First-principles data

## monoclinic HfO2 in P21/c, Sr on Hf's site next to Zr on Hf's site, charge -1, spin 1/2, about C1 symmetry, nucleus: Hf with 7 O at 2.04 to 2.21 Å, 3.09 Å from the atom with the most spin
HSE06 hybrid DFT results
remark: the isotropic part lacks core polarization
A_iso(¹⁷⁷Hf): -6.67 MHz
axial part (A∥ − A_iso)/2 of the ¹⁷⁷Hf hyperfine tensor: -0.29 MHz